First-principles data

Q: What does PET-OMAD-S (machine-learned potential) give for In5Ga3P3Sb5 [#6] (+2.4% equibiaxial strain in (100), other strain components zero)?
A: The strain energy is 11.42 meV/atom and the average in-plane stress (σxx + σyy)/2 (tensile > 0) is 2.518 GPa.

Q: What does rigid-ion Morse (force field) give for Fe2O3 [#167] (+3% equibiaxial strain in (0001), other strain components zero)?
A: The strain energy is 27.39 meV/atom and the average in-plane stress (σxx + σyy)/2 (tensile > 0) is 14.47 GPa.

Q: What does PET-OMat-S (machine-learned potential) give for TaNb2TiCo8 [#156] (+1% [0001] uniaxial strain)?
A: The strain energy is 1.096 meV/atom and the σ (uniaxial, tension positive) is 2.728 GPa.

Q: What does PET-MAD-S 1.6 (machine-learned potential) give for PtPdSi [#216] (biaxially strained by +3% in the (001) plane)?
A: The strain energy is 20.53 meV/atom and the average in-plane stress (σxx + σyy)/2 (tensile > 0) is 7.290 GPa.

Task: estimate the PET-OMat-S+D3(BJ) (machine-learned potential) result for ordered CdSe0.2Te0.8 [#82] (+3% [110] uniaxial strain).
Answer: strain energy 2.706 meV/atom and σ (uniaxial, tension positive) 0.900 GPa

Q: What does rev-vdW-DF2 give for SnGe3S2Se2 [#6] (+1.6% equibiaxial strain in (001), other strain components zero)?
A: The strain energy is 3.138 meV/atom and the average in-plane stress (σxx + σyy)/2 (tensile > 0) is 1.381 GPa.

Task: estimate the revTPSS result for TaIrAl2 [I-4m2] (+2.4% uniaxial strain along [110], other dimensions held) (remark: doubtful: it includes the strain energy of another functional's geometry).
Answer: strain energy 8.372 meV/atom

Q: What does PET-OMat-S (machine-learned potential) give for In3GaAl2N6 [#156] (+1.5% equibiaxial strain in (10-10), other strain components zero)?
A: The strain energy is 6.449 meV/atom and the average in-plane stress (σxx + σyy)/2 (tensile > 0) is 4.928 GPa.